compound  space group  case  functional  remark  result
TiCrN  P4/nmm, No. 129  neutral Cr vacancy defect (Vac_Cr), 24-atom simulation cell  r2SCAN+rVV10  doubtful  electronic density of states near the Fermi level (within about 0.4 eV) 0.405 states/eV per atom; spin polarization P close to the Fermi level -3.38 %; cell spin magnetic moment 2.512 Bohr magnetons; max. atomic spin moment m_s 1.998 Bohr magnetons
Ni4Ag3In3  P-3m1, No. 164  neutral Ni vacancy defect (Vac_Ni) (site 2 of 2), 30-atom simulation cell  hybrid DFT (HSE06)  -  electronic density of states near the Fermi level (within about 0.4 eV) 0.393 states/eV per atom
Zr4CuP  P4/mcc, No. 124  neutral antisite Zr on the Cu sublattice (Zr_Cu), 24-atom simulation cell  DFT (r2SCAN)  -  electronic density of states near the Fermi level (within about 0.4 eV) 0.789 states/eV per atom
Rh3Pt5  C2, No. 5  -  v2-sregTM  -  electronic density of states near the Fermi level (within about 0.4 eV) 1.576 states/eV per atom
Si2GeSn  Pmm2, No. 25  neutral antisite Sn on the Si sublattice (Sn_Si) (site 2 of 4), 32-atom simulation cell  DFT (PBEsol)  -  electronic density of states near the Fermi level (within about 0.4 eV) 0.133 states/eV per atom
Ti2GaSi2  C2/m, No. 12  -  BEEF-vdW  -  electronic density of states near the Fermi level (within about 0.4 eV) 0.554 states/eV per atom
Sc2Hf3NbN6  C2/m  S substituting for N (site 1 of 2), 1 in 18  HSE12s  -  electronic density of states near the Fermi level (within about 0.4 eV) 0.199 states/eV per atom
Sr2AuIn6  P-3m1  Sn substituting for In, 1 in 36  HSE12s  -  electronic density of states near the Fermi level (within about 0.4 eV) 0.440 states/eV per atom
ZrTi5C6  P4/mmm, No. 123  -  hybrid DFT (HSE06)  -  electronic density of states near the Fermi level (within about 0.4 eV) 0.104 states/eV per atom
In4GaAsSb4  R3m, No. 160  neutral Sb vacancy defect (Vac_Sb) (site 2 of 4), 30-atom simulation cell  DFT (r2SCAN)  -  electronic density of states near the Fermi level (within about 0.4 eV) 0.118 states/eV per atom
Hf2ZrNbS8  Pm  neutral S vacancy (site 1 of 8), 24-atom cell  r2SCAN+D3(BJ)  -  electronic density of states near the Fermi level (within about 0.4 eV) 0.358 states/eV per atom
A15 Mo3Sn  Pm-3n  Hf substituting for Mo, 1 in 24  SOGGA  -  electronic density of states near the Fermi level (within about 0.4 eV) 0.551 states/eV per atom
TbB6  Pm-3m, No. 221  La-on-Tb substitution (La_Tb), substitution level 1/4  PBEsol+SOC  -  electronic density of states near the Fermi level (within about 0.4 eV) 0.659 states/eV per atom; cell spin magnetic moment 16.4 Bohr magnetons; max. atomic spin moment m_s 5.443 Bohr magnetons; largest single-atom μ_orb (magnitude) 2.088 Bohr magnetons
Ba4BiTeO  Cmcm, No. 63  -  DFT (r2SCAN)  -  electronic density of states near the Fermi level (within about 0.4 eV) 0.674 states/eV per atom
Mn2FeAs  F-43m, No. 216  -  optPBE-vdW  -  electronic density of states near the Fermi level (within about 0.4 eV) 0.749 states/eV per atom; spin polarization P close to the Fermi level 76.95 %; max. atomic spin moment m_s 2.600 Bohr magnetons
TiVAl2  P4/mmm, No. 123  Nb-on-Ti substitution (Nb_Ti), substitution level 1/9  r2SCAN+D3(BJ)-ATM  -  electronic density of states near the Fermi level (within about 0.4 eV) 0.673 states/eV per atom